Relaxed structures from a DFT study of these cases:
- tris(tert-butoxy)(hydroxy)silane adsorbed on a full inhibitor layer of (dimethylamino)trimethylsilane (bound by SiMe3(NMe2) + H* → SiC3H9* + C2H7N; 2.8 per nm²) on amorphous SiO2 with 4.1 OH per nm²
- the reaction OH* + Si(OH)(OtBu)3 → C12H27O4Si* + H2O (Si(OH)(OtBu)3 = tris(tert-butoxy)(hydroxy)silane) at a full inhibitor layer of (dimethylamino)trimethylsilane (bound by SiMe3(NMe2) + H* → SiC3H9* + C2H7N; 2.8 per nm²) on amorphous SiO2 with 4.1 OH per nm²
- the reaction Si(OH)(OtBu)3 → C12H27O4Si* + H* (by O-H scission, and then H2O leaves to the gas; Si(OH)(OtBu)3 = tris(tert-butoxy)(hydroxy)silane) at a full inhibitor layer of (dimethylamino)trimethylsilane (bound by SiMe3(NMe2) + H* → SiC3H9* + C2H7N; 2.8 per nm²) on amorphous SiO2 with 4.1 OH per nm²
- the reaction O-[C3H9Si]* + Si(OH)(OtBu)3 → O-Si(OtBu)3* + [C3H9Si]OH (Si(OH)(OtBu)3 = tris(tert-butoxy)(hydroxy)silane) at a full inhibitor layer of (dimethylamino)trimethylsilane (bound by SiMe3(NMe2) + H* → SiC3H9* + C2H7N; 2.8 per nm²) on amorphous SiO2 with 4.1 OH per nm²
- tris(tert-butoxy)(hydroxy)silane adsorbed on a full inhibitor layer of (dimethylamino)trimethylsilane (bound by SiMe3(NMe2) + H* → SiC3H9* + C2H7N; 2.8 per nm²), less one molecule per cell, on amorphous SiO2 with 4.1 OH per nm²
- the reaction OH* + Si(OH)(OtBu)3 → C12H27O4Si* + H2O (Si(OH)(OtBu)3 = tris(tert-butoxy)(hydroxy)silane) at a full inhibitor layer of (dimethylamino)trimethylsilane (bound by SiMe3(NMe2) + H* → SiC3H9* + C2H7N; 2.8 per nm²), less one molecule per cell, on amorphous SiO2 with 4.1 OH per nm²
- the reaction Si(OH)(OtBu)3 → C12H27O4Si* + H* (by O-H scission; Si(OH)(OtBu)3 = tris(tert-butoxy)(hydroxy)silane) at a full inhibitor layer of (dimethylamino)trimethylsilane (bound by SiMe3(NMe2) + H* → SiC3H9* + C2H7N; 2.8 per nm²), less one molecule per cell, on amorphous SiO2 with 4.1 OH per nm²
- the reaction O-[C3H9Si]* + Si(OH)(OtBu)3 → O-Si(OtBu)3* + [C3H9Si]OH (Si(OH)(OtBu)3 = tris(tert-butoxy)(hydroxy)silane) at a full inhibitor layer of (dimethylamino)trimethylsilane (bound by SiMe3(NMe2) + H* → SiC3H9* + C2H7N; 2.8 per nm²), less one molecule per cell, on amorphous SiO2 with 4.1 OH per nm²

They can include metastable forms and reference structures, such as a clean host or a free molecule. Learned potentials proposed many of the starting structures, and made any amorphous part.

A slab (C9H36O60Si32), relaxed in r2SCAN+rVV10 with the first 34 atoms held:
137
Lattice="12.0481 0 0 -0.1842 12.0409 0 0 0 27.5" pbc="T T F"
H 6.495 8.504 6
H 1.397 2.37 6.221
H 5.891 4.253 6.189
H 11.44 11.547 6.235
O 0.269 11.591 6.618
O 0.771 2.226 6.933
O 8.161 3.645 7.092
H 10.633 4.226 7.212
Si 6.606 3.958 7.436
Si 6.571 8.685 7.449
Si 0.771 0.764 7.654
O 7.192 10.182 7.743
H 2.94 4.14 7.884
Si 9.444 3.98 8.027
O 5.941 2.668 8.148
O 7.549 7.546 8.092
O 5.076 8.57 8.086
O 2.237 0.405 8.21
O 6.488 5.182 8.481
O 9.145 0.083 8.704
O 11.695 0.874 8.784
O 9.067 5.368 8.81
O 3.884 10.753 8.875
O 9.703 2.679 8.951
Si 7.654 6.183 8.968
Si 7.948 10.878 9
Si 3.326 0.06 9.347
Si 10.2 1.178 9.301
Si 4.285 9.267 9.312
O 8.806 9.659 9.647
O 2.968 8.441 9.835
O 6.863 11.426 10.101
O 5.329 9.28 10.562
O 2.308 11.819 10.685
Si 3.013 4.302 9.327
O 3.04 5.898 9.452
O 4.472 1.16 9.661
Si 5.356 2.515 9.656
O 4.374 3.74 9.991
O 1.795 3.616 10.148
O 7.289 6.453 10.515
Si 2.86 7.019 10.569
O 6.543 2.638 10.759
O 10.338 1.098 10.907
Si 9.213 9.478 11.211
O 1.414 6.775 11.26
O 10.694 10.012 11.497
O 11.739 3.274 11.558
O 4.138 7.038 11.585
O 9.043 3.185 11.743
Si 1.307 3.326 11.668
O 9.008 7.96 11.703
Si 7.115 11.474 11.719
Si 10.452 2.372 11.916
Si 7.671 7.078 11.943
Si 4.971 8.406 11.919
Si 7.603 2.463 11.965
Si 1.995 0.295 12.13
O 7.899 0.879 12.072
O 8.204 10.367 12.09
O 1.973 1.93 12.198
O 0.311 11.832 12.372
O 6.41 7.963 12.531
O 1.719 4.584 12.64
Si 1.185 6.13 12.738
Si 11.38 10.638 12.823
O 5.917 11.212 12.781
O 3.989 9.256 12.878
O 7.983 5.95 13.046
O 11.728 6.134 13.335
O 2.743 11.626 13.256
O 10.689 1.875 13.424
O 7.076 2.877 13.441
O 0.185 9.394 13.412
O 1.947 7.223 13.687
O 10.294 11.312 13.839
Si 3.352 10.288 13.955
Si 1.134 8.484 14.362
Si 5.929 11.324 14.426
Si 10.213 0.756 14.492
Si 8.349 6.164 14.62
H 4.219 3.514 14.651
H 5.24 4.957 14.705
O 9.712 7.038 14.713
O 6.088 0.852 14.8
O 8.669 1.152 14.834
Si 7.263 1.952 14.777
H 6.634 7.561 14.808
Si 11.242 6.543 14.859
O 2.269 9.507 14.883
H 1.896 1.812 14.964
O 4.52 10.74 14.956
H 0.781 3.183 15.123
O 7.123 10.534 15.147
C 4.62 4.29 15.309
O 7.115 6.924 15.348
O 8.718 4.798 15.394
O 0.133 7.763 15.413
C 1.352 2.436 15.678
H 8.04 4.167 15.715
H 3.772 4.874 15.68
O 11.04 0.839 15.849
H 10.568 4.785 15.934
O 11.387 5.301 15.881
O 7.023 2.918 16.057
H 2.094 2.971 16.275
H 9.309 8.661 16.28
H 9.973 10.288 16.42
H 1.395 11.367 16.633
Si 5.597 3.564 16.715
Si 0.249 1.411 16.767
C 9.235 9.596 16.832
Si 7.533 10.317 16.767
H 4.345 1.424 16.891
H 6.198 8.242 17.116
H 8.521 0.57 17.343
C 0.975 11.976 17.438
H 6.717 5.647 17.45
H 5.252 9.694 17.479
H 6.769 0.442 17.553
C 4.64 2.221 17.576
C 6.241 9.236 17.56
C 7.53 11.951 17.666
H 10.998 3.27 17.775
C 6.164 4.841 17.934
H 9.511 9.4 17.872
H 3.73 2.651 18.004
H 0.315 11.336 18.029
H 1.987 0.247 18.08
C 11.555 2.409 18.15
H 5.209 1.782 18.398
H 5.305 5.29 18.439
H 6.465 9.116 18.623
H 10.872 1.796 18.742
H 6.802 4.391 18.699
H 7.667 11.756 18.734
H 0.281 2.79 18.82

A slab (C21H64O64Si33), relaxed in r2SCAN+rVV10 with the first 34 atoms held:
182
Lattice="12.0481 0 0 -0.1842 12.0409 0 0 0 30" pbc="T T F"
H 6.495 8.504 6
H 1.397 2.37 6.221
H 5.891 4.253 6.189
H 11.44 11.547 6.236
O 0.269 11.591 6.618
O 0.771 2.226 6.933
O 8.161 3.645 7.092
H 10.633 4.226 7.212
Si 6.606 3.958 7.436
Si 6.571 8.685 7.449
Si 0.771 0.764 7.654
O 7.192 10.182 7.744
H 2.94 4.14 7.884
Si 9.444 3.98 8.027
O 5.941 2.668 8.148
O 7.549 7.546 8.092
O 5.076 8.57 8.086
O 2.237 0.405 8.21
O 6.488 5.182 8.481
O 9.145 0.083 8.704
O 11.695 0.874 8.784
O 9.067 5.368 8.81
O 3.884 10.753 8.875
O 9.703 2.679 8.951
Si 7.654 6.183 8.968
Si 7.948 10.878 9.001
Si 3.326 0.06 9.346
Si 10.2 1.178 9.301
Si 4.285 9.267 9.312
O 8.806 9.659 9.647
O 2.968 8.441 9.835
O 6.863 11.426 10.101
O 5.329 9.28 10.562
O 2.308 11.819 10.685
Si 2.998 4.311 9.339
O 2.932 5.9 9.529
O 4.464 1.174 9.664
Si 5.356 2.526 9.662
O 4.381 3.767 9.979
O 1.803 3.585 10.16
O 7.296 6.456 10.511
Si 2.805 7.045 10.636
O 6.542 2.638 10.777
O 10.367 1.1 10.908
Si 9.221 9.497 11.211
O 1.39 6.824 11.424
O 10.695 10.053 11.495
O 11.763 3.282 11.598
O 4.125 7.05 11.603
O 9.078 3.182 11.725
Si 1.333 3.337 11.692
O 9.04 7.973 11.682
Si 7.123 11.488 11.713
Si 10.48 2.365 11.927
Si 7.708 7.085 11.925
Si 4.993 8.398 11.919
Si 7.637 2.462 11.958
Si 2.018 0.312 12.122
O 7.943 0.878 12.06
O 8.195 10.365 12.096
O 2.009 1.943 12.214
O 0.328 11.874 12.381
O 6.438 7.955 12.513
O 1.743 4.593 12.662
Si 11.419 10.656 12.81
O 5.899 11.274 12.75
Si 1.198 6.116 12.906
O 4.06 9.247 12.922
O 8.062 5.963 13.012
O 2.797 11.608 13.182
O 0.268 9.409 13.33
O 10.723 1.872 13.444
O 7.176 2.868 13.454
O 11.819 6.024 13.71
O 1.975 7.235 13.816
Si 3.397 10.316 13.94
O 10.359 11.307 13.871
H 4.456 2.981 14.406
H 5.098 4.628 14.352
Si 1.174 8.556 14.372
Si 5.94 11.362 14.394
Si 10.312 0.748 14.551
H 1.794 1.364 14.576
Si 8.387 6.21 14.593
H 11.828 3.139 14.726
O 9.715 7.148 14.711
H 6.651 7.587 14.683
O 6.191 0.869 14.817
Si 7.369 1.964 14.802
O 8.777 1.159 14.93
O 2.313 9.569 14.881
C 4.59 3.897 14.988
O 4.524 10.831 14.953
Si 11.216 6.717 15.095
O 7.099 10.487 15.055
H 3.594 4.281 15.213
O 7.109 6.959 15.252
O 0.379 3.529 15.374
O 8.771 4.856 15.352
O 0.12 7.991 15.459
H 2.901 0.488 15.646
C 2.062 1.184 15.613
H 9.492 9.451 15.573
H 8.099 4.238 15.693
H 11.894 4.204 15.814
O 11.223 0.858 15.859
H 2.398 2.146 15.997
O 7.077 2.956 16.05
H 0.091 10.191 16.315
H 1.808 5.826 16.417
O 11.213 5.825 16.45
Si 5.573 3.583 16.537
Si 0.63 0.607 16.648
C 9.251 9.717 16.602
Si 7.472 10.215 16.671
H 5.279 9.117 16.886
H 9.882 10.566 16.874
H 5.499 6.016 16.995
H 2.177 4.264 17.149
C 0.518 10.84 17.076
H 4.589 1.39 17.152
H 9.136 2.853 17.201
H 3.372 5.58 17.188
H 9.534 8.875 17.231
H 8.041 0.572 17.322
C 2.311 5.341 17.255
H 6.558 7.964 17.282
H 1.549 10.525 17.252
C 6.245 9 17.386
H 10.875 2.862 17.482
C 5.953 5.152 17.479
H 7.025 5.354 17.531
H 6.397 0.048 17.719
C 4.786 2.332 17.665
C 7.257 11.775 17.674
C 9.909 2.679 17.945
H 1.245 7.812 17.864
H 3.834 2.715 18.041
H -0.047 10.652 17.989
Si 11.055 5.877 18.097
H 9.869 1.631 18.245
H 0.834 2.573 18.196
C 0.806 1.486 18.279
H 6.088 9.213 18.447
H 5.43 2.135 18.525
H 5.579 5.092 18.503
O 10.694 7.405 18.515
H 2.876 7.662 18.533
C 1.762 5.826 18.585
H 1.781 1.159 18.661
O 9.852 4.958 18.66
O 0.403 5.354 18.728
C 1.837 7.347 18.654
H 7.571 11.554 18.701
H 7.558 3.657 18.834
H 0.059 1.207 19.021
H 8.251 8.314 19.008
C 9.695 3.598 19.129
H 10.182 9.916 19.143
C 8.267 3.482 19.64
H 1.478 7.718 19.615
H 2.466 4.106 19.683
C 2.52 5.195 19.744
H 3.568 5.497 19.728
H 8.39 6.687 19.683
C 8.683 7.728 19.817
C 10.2 7.859 19.811
C 10.615 9.317 19.943
H 11.701 9.409 19.9
H 8.097 2.479 20.035
H 11.693 3.485 19.987
C 10.66 3.311 20.275
H 8.081 4.206 20.437
H 10.55 2.27 20.585
H 2.081 5.507 20.694
H 8.277 8.093 20.763
H 10.512 6.01 20.902
H 11.896 7.11 20.943
H 10.27 9.714 20.9
C 10.808 7.056 20.956
H 10.426 3.939 21.137
H 10.454 7.462 21.905

A slab (C21H62O63Si33), relaxed in r2SCAN+rVV10 with the first 34 atoms held:
179
Lattice="12.0481 0 0 -0.1842 12.0409 0 0 0 30" pbc="T T F"
H 6.495 8.504 6
H 1.397 2.37 6.221
H 5.891 4.253 6.189
H 11.44 11.547 6.236
O 0.269 11.591 6.618
O 0.771 2.226 6.933
O 8.161 3.645 7.092
H 10.633 4.226 7.212
Si 6.606 3.958 7.436
Si 6.571 8.685 7.449
Si 0.771 0.764 7.654
O 7.192 10.182 7.744
H 2.94 4.14 7.884
Si 9.444 3.98 8.027
O 5.941 2.668 8.148
O 7.549 7.546 8.092
O 5.076 8.57 8.086
O 2.237 0.405 8.21
O 6.488 5.182 8.481
O 9.145 0.083 8.704
O 11.695 0.874 8.784
O 9.067 5.368 8.81
O 3.884 10.753 8.875
O 9.703 2.679 8.951
Si 7.654 6.183 8.968
Si 7.948 10.878 9.001
Si 3.326 0.06 9.346
Si 10.2 1.178 9.301
Si 4.285 9.267 9.312
O 8.806 9.659 9.647
O 2.968 8.441 9.835
O 6.863 11.426 10.101
O 5.329 9.28 10.562
O 2.308 11.819 10.685
Si 3 4.322 9.332
O 2.957 5.911 9.516
O 4.462 1.173 9.663
Si 5.349 2.528 9.656
O 4.373 3.764 9.979
O 1.79 3.614 10.142
O 7.298 6.468 10.51
Si 2.805 7.043 10.633
O 6.54 2.649 10.757
O 10.362 1.118 10.907
Si 9.201 9.51 11.222
O 1.386 6.786 11.409
O 10.667 10.073 11.531
O 11.758 3.306 11.572
O 4.111 7.059 11.616
O 9.063 3.207 11.712
Si 1.326 3.341 11.67
O 9.025 7.987 11.702
Si 7.11 11.511 11.711
Si 10.47 2.396 11.913
Si 7.626 2.482 11.943
Si 7.702 7.083 11.935
Si 4.989 8.405 11.924
O 7.938 0.9 12.047
Si 2.007 0.314 12.116
O 8.167 10.375 12.101
O 2.007 1.945 12.169
O 0.315 11.883 12.364
O 6.423 7.935 12.53
O 1.769 4.568 12.669
O 5.868 11.324 12.733
Si 11.401 10.686 12.837
Si 1.216 6.093 12.903
O 4.053 9.283 12.902
O 8.078 5.94 12.992
O 2.754 11.637 13.228
O 10.706 1.907 13.422
O 7.118 2.899 13.421
O 0.245 9.436 13.368
O 11.883 5.928 13.768
O 1.974 7.248 13.781
Si 3.385 10.327 13.943
O 10.374 11.367 13.91
H 1.512 1.534 14.391
H 4.486 3.183 14.402
Si 1.163 8.549 14.372
Si 5.912 11.412 14.377
Si 10.254 0.824 14.532
H 5.205 4.793 14.458
Si 8.467 6.048 14.571
O 9.759 7.025 14.728
O 6.118 0.921 14.801
Si 7.314 2.001 14.771
H 6.625 7.263 14.828
O 8.7 1.172 14.852
O 2.323 9.542 14.877
C 4.649 4.054 15.041
O 7.11 10.57 15.005
O 4.517 10.843 14.952
Si 11.267 6.63 15.143
O 8.924 4.645 15.196
H 3.67 4.471 15.273
O 7.174 6.661 15.342
C 1.661 1.842 15.421
H 9.455 9.315 15.376
H 1.443 2.914 15.46
O 0.133 7.952 15.461
H 2.716 1.698 15.662
H 8.286 4.122 15.713
O 11.05 1.012 15.911
O 7.078 2.965 16.051
H 0.332 10.551 16.083
C 9.309 9.648 16.403
H 1.838 5.803 16.464
O 11.297 5.773 16.511
Si 0.525 0.94 16.574
Si 5.598 3.594 16.577
Si 7.559 10.222 16.58
H 9.999 10.478 16.575
H 5.37 9.098 16.768
C 0.727 11.19 16.871
H 4.588 1.359 17.009
H 1.797 10.998 16.963
H 9.601 8.829 17.056
H 3.438 5.665 17.193
H 6.667 7.966 17.183
H 8.315 0.501 17.306
H 2.299 4.307 17.294
C 2.39 5.395 17.313
H 5.592 5.972 17.317
C 6.331 8.996 17.281
C 4.757 2.272 17.583
C 7.46 11.751 17.641
H 6.63 0.112 17.693
C 6.023 5.039 17.678
H 7.104 5.194 17.719
H 1.322 7.893 17.809
H 0.247 10.872 17.798
H 10.131 2.539 17.959
H 3.792 2.63 17.95
H 0.421 2.871 18.133
H 8.427 2.937 18.143
Si 11.164 5.928 18.143
C 0.595 1.797 18.214
H 6.156 9.2 18.34
O 10.808 7.489 18.449
H 2.972 7.784 18.442
H 5.368 2.021 18.455
H 1.605 1.656 18.615
C 1.865 5.95 18.625
C 1.937 7.474 18.607
C 9.345 2.723 18.69
H 5.665 4.865 18.695
O 9.977 5.02 18.743
H 7.752 11.478 18.661
O 0.517 5.479 18.826
H 10.397 10.054 18.829
H 11.944 1.379 18.939
H 8.399 8.56 18.895
H 9.19 1.813 19.273
C 9.695 3.891 19.6
H 8.492 6.958 19.628
H 1.603 7.895 19.555
H 3.7 5.709 19.744
C 8.821 7.993 19.721
C 10.342 8.074 19.695
C 10.801 9.525 19.692
H 11.89 9.579 19.657
H 2.62 4.3 19.794
H 7.645 4.552 19.808
C 2.658 5.391 19.799
H 11.792 3.438 19.996
C 8.48 4.264 20.443
C 10.86 3.571 20.532
H 10.458 10.027 20.599
H 2.233 5.746 20.739
H 8.433 8.405 20.656
H -0.028 7.37 20.882
C 10.931 7.361 20.907
H 8.177 3.407 21.048
H 10.597 6.327 20.953
H 10.633 2.652 21.078
H 8.708 5.092 21.117
H 11.005 4.366 21.264
H 10.602 7.865 21.818

A slab (C9H36O60Si32), relaxed in r2SCAN+rVV10 with the first 34 atoms held:
137
Lattice="12.0481 0 0 -0.1842 12.0409 0 0 0 27.5" pbc="T T F"
H 6.495 8.504 6
H 1.397 2.37 6.221
H 5.891 4.253 6.189
H 11.44 11.547 6.235
O 0.269 11.591 6.618
O 0.771 2.226 6.933
O 8.161 3.645 7.092
H 10.633 4.226 7.212
Si 6.606 3.958 7.436
Si 6.571 8.685 7.449
Si 0.771 0.764 7.654
O 7.192 10.182 7.743
H 2.94 4.14 7.884
Si 9.444 3.98 8.027
O 5.941 2.668 8.148
O 7.549 7.546 8.092
O 5.076 8.57 8.086
O 2.237 0.405 8.21
O 6.488 5.182 8.481
O 9.145 0.083 8.704
O 11.695 0.874 8.784
O 9.067 5.368 8.81
O 3.884 10.753 8.875
O 9.703 2.679 8.951
Si 7.654 6.183 8.968
Si 7.948 10.878 9
Si 3.326 0.06 9.347
Si 10.2 1.178 9.301
Si 4.285 9.267 9.312
O 8.806 9.659 9.647
O 2.968 8.441 9.835
O 6.863 11.426 10.101
O 5.329 9.28 10.562
O 2.308 11.819 10.685
Si 3.022 4.301 9.328
O 3.046 5.896 9.454
O 4.474 1.16 9.662
Si 5.363 2.512 9.659
O 4.382 3.739 9.994
O 1.804 3.613 10.15
O 7.303 6.465 10.514
Si 2.863 7.02 10.569
O 6.558 2.632 10.76
O 10.332 1.082 10.906
Si 9.2 9.483 11.219
O 1.413 6.771 11.253
O 10.676 10.028 11.513
O 11.745 3.253 11.552
O 4.136 7.038 11.587
Si 1.315 3.319 11.668
O 9.015 7.966 11.723
Si 7.1 11.478 11.716
O 9.059 3.171 11.816
Si 10.474 2.336 11.921
Si 4.976 8.404 11.925
Si 7.593 2.444 11.986
Si 7.669 7.092 11.951
Si 1.993 0.289 12.131
O 7.918 0.871 12.072
O 8.174 10.358 12.093
O 1.977 1.924 12.204
O 0.303 11.837 12.371
O 6.413 7.964 12.521
O 1.706 4.58 12.643
Si 1.178 6.129 12.729
O 5.866 11.272 12.741
Si 11.371 10.648 12.836
O 3.992 9.256 12.88
O 7.994 5.934 13.013
O 11.714 6.133 13.323
O 2.729 11.61 13.257
O 10.709 1.862 13.435
O 0.174 9.404 13.43
O 7.066 2.875 13.453
H 9.306 3.809 13.743
O 1.928 7.223 13.684
O 10.294 11.321 13.861
Si 3.356 10.282 13.96
Si 1.125 8.484 14.368
Si 5.915 11.366 14.389
Si 10.203 0.761 14.519
Si 8.572 5.733 14.504
O 9.311 4.277 14.588
O 6.095 0.878 14.807
Si 7.266 1.993 14.833
H 4.209 3.413 14.766
O 8.669 1.171 14.85
H 5.06 4.96 14.9
Si 11.316 6.468 14.893
O 9.733 6.81 14.884
O 2.272 9.497 14.887
O 4.522 10.764 14.949
H 2.018 1.461 15.018
O 7.146 10.56 15.013
H 1.056 2.942 15.126
O 0.121 7.759 15.419
C 4.529 4.191 15.463
O 7.334 5.911 15.519
C 1.522 2.146 15.71
H 11.135 4.455 15.688
H 9.559 8.959 15.782
O 11.026 0.867 15.877
H 3.626 4.642 15.883
O 11.684 5.229 15.869
O 7.025 2.912 16.121
H 2.302 2.608 16.317
H 6.356 7.966 16.283
H 7.505 5.881 16.463
H 9.973 10.497 16.543
C 9.318 9.626 16.607
Si 7.532 10.12 16.579
H 1.118 11.041 16.65
Si 0.299 1.26 16.792
Si 5.613 3.493 16.804
H 4.481 1.284 17.03
C 6.383 8.735 17.056
H 5.366 9.113 17.187
H 8.06 0.385 17.458
H 9.556 9.103 17.538
C 0.836 11.721 17.457
C 4.745 2.106 17.7
C 7.247 11.57 17.713
H 6.205 11.894 17.686
H 11.38 3.308 17.821
H 5.905 5.798 17.751
H 6.69 8.27 17.997
H 1.738 11.924 18.042
C 6.1 4.776 18.083
H 0.128 11.198 18.104
C 11.748 2.345 18.181
H 3.823 2.484 18.152
H 7.156 4.681 18.352
H 5.364 1.71 18.508
H 10.939 1.856 18.729
H 7.473 11.285 18.745
H 0.507 2.55 18.889
H 5.53 4.631 19.003

A slab (C21H64O64Si33), relaxed in r2SCAN+rVV10 with the first 34 atoms held:
182
Lattice="12.0481 0 0 -0.1842 12.0409 0 0 0 30" pbc="T T F"
H 6.495 8.504 6
H 1.397 2.37 6.221
H 5.891 4.253 6.189
H 11.44 11.547 6.236
O 0.269 11.591 6.618
O 0.771 2.226 6.933
O 8.161 3.645 7.092
H 10.633 4.226 7.212
Si 6.606 3.958 7.436
Si 6.571 8.685 7.449
Si 0.771 0.764 7.654
O 7.192 10.182 7.744
H 2.94 4.14 7.884
Si 9.444 3.98 8.027
O 5.941 2.668 8.148
O 7.549 7.546 8.092
O 5.076 8.57 8.086
O 2.237 0.405 8.21
O 6.488 5.182 8.481
O 9.145 0.083 8.704
O 11.695 0.874 8.784
O 9.067 5.368 8.81
O 3.884 10.753 8.875
O 9.703 2.679 8.951
Si 7.654 6.183 8.968
Si 7.948 10.878 9.001
Si 3.326 0.06 9.346
Si 10.2 1.178 9.301
Si 4.285 9.267 9.312
O 8.806 9.659 9.647
O 2.968 8.441 9.835
O 6.863 11.426 10.101
O 5.329 9.28 10.562
O 2.308 11.819 10.685
Si 3.014 4.297 9.324
O 3.063 5.891 9.466
O 4.486 1.152 9.664
Si 5.375 2.508 9.69
O 4.363 3.718 10.003
O 1.755 3.629 10.106
O 7.278 6.455 10.512
Si 2.861 7.024 10.566
O 10.303 1.064 10.897
O 6.498 2.625 10.898
O 1.401 6.797 11.23
Si 9.171 9.448 11.219
O 10.666 9.957 11.467
O 11.693 3.233 11.561
Si 1.262 3.325 11.619
O 4.114 7.062 11.602
O 8.976 7.935 11.729
Si 7.099 11.476 11.721
Si 10.435 2.295 11.931
O 9.031 3.157 11.87
Si 4.961 8.423 11.929
Si 7.628 7.063 11.963
Si 1.938 0.304 12.09
O 7.948 0.85 12.084
O 1.951 1.936 12.129
Si 7.581 2.411 12.11
O 8.157 10.339 12.098
O 0.24 11.852 12.255
O 6.387 7.964 12.53
O 1.66 4.586 12.584
Si 1.154 6.137 12.692
Si 11.434 10.574 12.739
O 5.865 11.345 12.765
O 3.993 9.31 12.874
O 7.899 5.891 13.027
O 11.683 6.183 13.246
O 0.365 9.378 13.209
O 2.615 11.63 13.254
O 10.676 1.737 13.41
H 3.894 4.534 13.421
O 7.214 2.735 13.675
H 9.344 3.895 13.669
O 1.942 7.167 13.688
H 5.595 4.597 13.873
H 4.599 6.059 13.936
Si 3.303 10.325 13.934
O 10.411 11.147 13.867
C 4.604 4.984 14.117
H 1.69 2.226 14.341
Si 1.162 8.477 14.297
Si 5.89 11.344 14.417
Si 10.336 0.588 14.505
O 9.352 4.314 14.54
Si 8.543 5.744 14.516
H 0.178 3.098 14.555
O 9.667 6.912 14.722
Si 11.238 6.574 14.79
O 8.805 0.867 14.921
O 2.281 9.48 14.881
O 4.413 10.917 14.914
O 6.255 0.783 15.02
Si 7.495 1.812 15.035
O 6.944 10.294 15.008
C 1.058 2.718 15.074
H 3.725 2.213 15.176
H 5.663 7.592 15.262
O 0.047 7.87 15.301
H 1.596 3.573 15.465
H 11.027 4.606 15.69
O 7.552 5.933 15.728
O 11.268 0.746 15.791
O 11.597 5.377 15.817
Si 4.157 4.579 15.87
H 1.809 5.519 15.988
H 2.467 0 16.123
C 3.969 2.732 16.102
H 6.738 5.459 16.053
H 4.464 8.577 16.129
C 5.463 8.141 16.183
Si 0.529 1.554 16.412
O 7.527 2.614 16.436
H 4.906 2.313 16.466
C 2.752 5.614 16.519
H 3.062 6.661 16.467
Si 6.71 9.485 16.46
H 9.178 9.489 16.571
H 8.531 7.86 16.706
H 3.2 2.48 16.833
O 5.466 5.008 16.813
C 1.75 0.235 16.91
H 5.471 7.413 16.996
C 8.38 8.891 17.015
H 1.021 11.359 17.152
H 4.963 10.995 17.324
H 9.671 6.094 17.412
H 5.66 4.37 17.532
H 2.557 5.385 17.57
C 5.943 10.671 17.678
H 2.32 0.523 17.795
H 11.121 3.03 17.809
H 10.361 0.585 17.91
C 0.055 2.559 17.909
H 9.048 11.28 17.87
H 6.548 11.559 17.86
H 0.788 3.364 18.024
Si 7.642 2.73 18.077
H 7.28 6.149 18.107
H 8.48 8.939 18.102
O 8.727 3.867 18.426
H 10.896 5.32 18.424
C 9.968 5.89 18.437
H 4.389 1.205 18.507
C 9.653 11.903 18.527
O 6.136 3.159 18.574
H 5.786 10.162 18.634
H 3.514 3.567 18.745
O 7.959 1.309 18.768
H 0.061 1.967 18.824
H 10.149 6.844 18.937
H 10.386 11.268 19.03
C 7.579 5.927 19.129
C 8.871 5.124 19.151
C 8.95 0.573 19.528
C 4.831 1.33 19.495
H 5.666 0.64 19.583
H 6.767 5.402 19.63
H 7.744 6.874 19.648
C 5.284 2.767 19.692
C 4.094 3.715 19.655
H 4.422 4.755 19.693
H 10.206 2.302 19.831
H 7.464 10.9 19.792
H 4.081 1.072 20.247
C 9.754 1.507 20.415
C 8.02 11.61 20.398
H 3.442 3.524 20.509
H 10.255 4.324 20.613
C 9.293 4.835 20.585
H 10.546 0.941 20.911
H 6.949 2.328 20.998
C 6.036 2.922 21.006
H 8.74 11.058 21.004
H 7.511 0.076 21.073
H 8.555 4.223 21.103
H 9.394 5.778 21.124
H 9.126 1.954 21.187
H 6.291 3.966 21.194
H 5.41 2.572 21.828
